a-HfO<sub>2</sub> with an OH site density of 6.7 sites/nm², pinacolborane adsorbed, 1.19 nm² cell by r2SCAN+rVV10 (remark: includes a surface proton's move; one patch of a glass that a learned potential made) → shortest boron–oxygen distance, from the molecule to the surface 1.43 Å, shortest oxygen–hafnium distance, from the molecule to the surface 2.28 Å, shortest oxygen–hydrogen distance, from the molecule to the surface 1.69 Å, largest B-O bond stretch on adsorption 11 %, Q<sub>Bader</sub>(adsorbate) 0.04 e